A neutral N vacancy (next to 6 Sc) in Sc2GaN3 (space group P-3m1) (under -0.5% of biaxial strain in the (0001) plane ({111} on the underlying cubic axes), 24-atom cell) was studied in PBEsol, where its average outward breathing displacement of the defect's nearest neighbours equals 0.051 angstrom and its largest host-atom relaxation distance equals 0.051 angstrom.

A neutral Te vacancy defect (Vac_Te) in Mg2TeS (space group P-4m2) (periodic cell with 32 atoms) was studied in PBE, where its average outward breathing displacement of the defect's nearest neighbours equals -0.365 angstrom and its largest host-atom relaxation distance equals 0.370 angstrom.

A neutral N vacancy defect (Vac_N) (next to 1 Al, 2 Ga and 1 In) in InGaAlN3 (space group Cm) (periodic cell with 36 atoms) was studied in PBE, where its average outward breathing displacement of the defect's nearest neighbours equals 0.101 angstrom and its largest host-atom relaxation distance equals 0.733 angstrom.

A neutral Ti vacancy defect (Vac_Ti) (site 1 of 2) in WTi3O8 (space group Cmmm) (periodic cell with 24 atoms) was studied in PBE, where its average outward breathing displacement of the defect's nearest neighbours equals 0.165 angstrom and its largest host-atom relaxation distance equals 0.217 angstrom.

Within PBEsol, a neutral In vacancy in AgCuIn4 (space group I422) (24-atom cell) is found to have an average outward breathing displacement of the defect's nearest neighbours of -0.051 angstrom and a largest host-atom relaxation distance of 0.312 angstrom.

Within PBEsol, a neutral Zr vacancy defect (Vac_Zr) in HfZrN2 (space group P4/nmm) (periodic cell with 32 atoms) is found to have an average outward breathing displacement of the defect's nearest neighbours of 0.055 angstrom and a largest host-atom relaxation distance of 0.079 angstrom.

Within PBEsol, a neutral Bi-on-Sn antisite in Cu2SnBi (space group P-6m2) (32-atom cell) is found to have an average outward breathing displacement of the defect's nearest neighbours of 0.050 angstrom and a largest host-atom relaxation distance of 0.051 angstrom.

A neutral Ge vacancy defect (Vac_Ge) (4-fold site) in CaBe2Ge2 (space group P4/nmm) (periodic cell with 30 atoms) was studied in PBE, where its average outward breathing displacement of the defect's nearest neighbours equals 0.041 angstrom and its largest host-atom relaxation distance equals 0.105 angstrom.

Within r2SCAN, a neutral Re vacancy in cubic ReO3 (space group Pm-3m) (32-atom cell) is found to have an average outward breathing displacement of the defect's nearest neighbours of 0.111 angstrom and a largest host-atom relaxation distance of 0.111 angstrom.

The neutral vacancy (Vac_Ge) (site 1 of 2) in R8 germanium (periodic cell with 32 atoms) was studied in PBE, where its average outward breathing displacement of the defect's nearest neighbours equals -0.036 angstrom and its largest host-atom relaxation distance equals 0.739 angstrom.

A neutral In-on-Li antisite (next to 4 Ir and 4 Li) in Li2IrIn (space group F-43m) (32-atom cell) was studied in PBEsol, where its average outward breathing displacement of the defect's nearest neighbours equals 0.022 angstrom and its largest host-atom relaxation distance equals 0.061 angstrom.

A neutral Si vacancy defect (Vac_Si) (site 5 of 7) in Si7Ge (space group Cm) (periodic cell with 32 atoms) was studied in r2SCAN (remark: doubtful: the cell, or its vacuum, may be too small for this result), where its average outward breathing displacement of the defect's nearest neighbours equals 0.206 angstrom and its largest host-atom relaxation distance equals 0.828 angstrom.

A neutral In-on-P antisite defect (In_P) (site 2 of 4) in InGa4P4Sb (space group Cm) (periodic cell with 30 atoms) was studied in PBE, where its average outward breathing displacement of the defect's nearest neighbours equals 0.160 angstrom and its largest host-atom relaxation distance equals 0.174 angstrom.

Within PBE+D3(BJ), a neutral Al vacancy (next to 1 Al and 3 S) in Al2SeS (space group P-6m2) (32-atom cell) is found to have an average outward breathing displacement of the defect's nearest neighbours of -0.614 angstrom and a largest host-atom relaxation distance of 1.244 angstrom.

A neutral Cu vacancy defect (Vac_Cu) (site 2 of 2) in Cu2GaAlSe4 (space group I-4) (periodic cell with 40 atoms) was studied in PBEsol, where its average outward breathing displacement of the defect's nearest neighbours equals -0.122 angstrom and its largest host-atom relaxation distance equals 0.127 angstrom.

A neutral O vacancy defect (Vac_O) in α-cristobalite silica (periodic cell with 24 atoms) was studied in PBE, where its average outward breathing displacement of the defect's nearest neighbours equals -0.298 angstrom and its largest host-atom relaxation distance equals 0.785 angstrom.

A neutral Ag vacancy in AgHF2 (space group R-3m) (52-atom cell) was studied in PBE, where its average outward breathing displacement of the defect's nearest neighbours equals 0.366 angstrom and its largest host-atom relaxation distance equals 0.384 angstrom.

Within PBE, a neutral Ta vacancy defect (Vac_Ta) in M-type lutetium tantalate (periodic cell with 24 atoms) is found to have an average outward breathing displacement of the defect's nearest neighbours of 0.210 angstrom and a largest host-atom relaxation distance of 0.335 angstrom.

Within PBEsol, a neutral Zn vacancy in Mg5ZnO6 (space group Amm2) (48-atom cell) is found to have an average outward breathing displacement of the defect's nearest neighbours of 0.174 angstrom and a largest host-atom relaxation distance of 0.192 angstrom.

A neutral C vacancy (next to 6 Ta) in TaNbCN (space group P3m1) (32-atom cell) was studied in PBEsol, where its average outward breathing displacement of the defect's nearest neighbours equals 0.021 angstrom and its largest host-atom relaxation distance equals 0.082 angstrom.

Within PBEsol, a neutral Mg-on-Ta antisite defect (Mg_Ta) in Mg2TaMoO6 (space group R3) (periodic cell with 40 atoms) (remark: not the ground state) is found to have an average outward breathing displacement of the defect's nearest neighbours of 0.112 angstrom and a largest host-atom relaxation distance of 0.159 angstrom.

Within PBEsol, a neutral C-on-Si antisite in 2H-SiC (space group P63mc) (36-atom cell) is found to have an average outward breathing displacement of the defect's nearest neighbours of -0.217 angstrom and a largest host-atom relaxation distance of 0.219 angstrom.

Within PBEsol, a neutral In vacancy (site 1 of 4) in In4AlSb5 (space group Cm) (30-atom cell) is found to have an average outward breathing displacement of the defect's nearest neighbours of -0.495 angstrom and a largest host-atom relaxation distance of 0.507 angstrom.

Within PBE, a neutral As-on-P antisite defect (As_P) in GaAl5P2As4 (space group Cm) (periodic cell with 36 atoms) is found to have an average outward breathing displacement of the defect's nearest neighbours of 0.066 angstrom and a largest host-atom relaxation distance of 0.071 angstrom.

Within r2SCAN, a neutral Ti-on-Zr antisite defect (Ti_Zr) in ZrTiN (space group Pmn21) (periodic cell with 24 atoms) is found to have an average outward breathing displacement of the defect's nearest neighbours of -0.078 angstrom and a largest host-atom relaxation distance of 0.094 angstrom.

Within PBE, a neutral Al vacancy defect (Vac_Al) in Y2ScAlN4 (space group P2/m) (periodic cell with 32 atoms) is found to have an average outward breathing displacement of the defect's nearest neighbours of 0.186 angstrom and a largest host-atom relaxation distance of 0.195 angstrom.

A neutral In-on-Li antisite defect (In_Li) in InLiO (space group P4/mmm) (periodic cell with 24 atoms) was studied in PBEsol, where its average outward breathing displacement of the defect's nearest neighbours equals 0.021 angstrom and its largest host-atom relaxation distance equals 0.084 angstrom.

A neutral Pb vacancy in Pb2FeTaO6 (space group Fm-3m) (40-atom cell) was studied in r2SCAN (remark: not the ground state), where its average outward breathing displacement of the defect's nearest neighbours equals 0.068 angstrom and its largest host-atom relaxation distance equals 0.077 angstrom.

Within PBE, a neutral Ta vacancy in TaSbO5 (space group C2/m) (28-atom cell) is found to have an average outward breathing displacement of the defect's nearest neighbours of 0.079 angstrom and a largest host-atom relaxation distance of 0.465 angstrom.

A neutral Mo vacancy defect (Vac_Mo) in TiNb2MoN4 (space group P-3m1) (periodic cell with 32 atoms) was studied in PBEsol, where its average outward breathing displacement of the defect's nearest neighbours equals 0.028 angstrom and its largest host-atom relaxation distance equals 0.141 angstrom.

Within PBE+D3(BJ), a neutral W vacancy (site 2 of 2) in W2Mo2Se7Te (space group P3m1) (36-atom cell) is found to have an average outward breathing displacement of the defect's nearest neighbours of -0.013 angstrom and a largest host-atom relaxation distance of 0.054 angstrom.

Within PBE, a neutral Ge-on-Si antisite defect (Ge_Si) (site 1 of 3) in Ge5Si3 (space group P3m1) (periodic cell with 32 atoms) is found to have an average outward breathing displacement of the defect's nearest neighbours of 0.038 angstrom and a largest host-atom relaxation distance of 0.047 angstrom.